Computed values

ZrTi4VN6 (space group No. 1), neutral antisite vanadium on the titanium sublattice (site 4 of 4), 36-site supercell
functional: r2SCAN
avg. 1NN radial relaxation around the defect (+ outward, − inward): 0.017 Å
maximum host-atom displacement: 0.220 Å

Ti2Ru3Ni2Al3 (space group P4mm), neutral Ni vacancy (next to 8 Al, 4 Ni and 2 Ru), 40-atom cell
functional: r2SCAN
avg. 1NN radial relaxation around the defect (+ outward, − inward): -0.003 Å
maximum host-atom displacement: 0.029 Å

In6Ga2As7Sb (space group No. 8), neutral antisite antimony on the indium sublattice (site 3 of 6), 48-site supercell
functional: r2SCAN
avg. 1NN radial relaxation around the defect (+ outward, − inward): 0.121 Å
maximum host-atom displacement: 0.188 Å

B4P2AsSb (space group No. 25), neutral vacancy on the boron sublattice (next to 2 As and 2 P), 32-site supercell
functional: r2SCAN
avg. 1NN radial relaxation around the defect (+ outward, − inward): 0.054 Å
maximum host-atom displacement: 0.150 Å

WMoSeTe3 (space group Pmm2), neutral Te vacancy (site 3 of 3), 24-atom cell
functional: r2SCAN+rVV10
avg. 1NN radial relaxation around the defect (+ outward, − inward): -0.112 Å
maximum host-atom displacement: 0.154 Å

CuGe (space group No. 194), neutral vacancy on the copper sublattice, 32-site supercell
functional: r2SCAN
avg. 1NN radial relaxation around the defect (+ outward, − inward): -0.091 Å
maximum host-atom displacement: 0.099 Å

InGa7Te3Se5 (space group P3m1), neutral Te-on-Se antisite (site 1 of 5), 48-atom cell
functional: r2SCAN+D3(BJ)
avg. 1NN radial relaxation around the defect (+ outward, − inward): 0.098 Å
maximum host-atom displacement: 0.100 Å

MgInAl (space group I4mm), neutral In vacancy, 27-atom cell
functional: r2SCAN
avg. 1NN radial relaxation around the defect (+ outward, − inward): -0.065 Å
maximum host-atom displacement: 0.188 Å

Ga3Al5As8 (space group No. 8), neutral vacancy on the aluminum sublattice (site 2 of 4), 32-site supercell
functional: r2SCAN
avg. 1NN radial relaxation around the defect (+ outward, − inward): -0.087 Å
maximum host-atom displacement: 0.120 Å

Ge3Si7 (space group No. 119), neutral vacancy on the silicon sublattice (site 4 of 4), 50-site supercell
functional: r2SCAN
avg. 1NN radial relaxation around the defect (+ outward, − inward): -0.542 Å
maximum host-atom displacement: 2.036 Å

Al4NP2As (space group No. 25), neutral vacancy on the phosphorus sublattice (site 2 of 2), 32-site supercell
functional: r2SCAN
avg. 1NN radial relaxation around the defect (+ outward, − inward): -0.160 Å
maximum host-atom displacement: 0.344 Å

Pt3Ni3Ge4 (space group No. 38), neutral vacancy on the germanium sublattice (next to 4 Ni and 4 Pt), 30-site supercell
functional: r2SCAN
avg. 1NN radial relaxation around the defect (+ outward, − inward): 0.003 Å
maximum host-atom displacement: 0.124 Å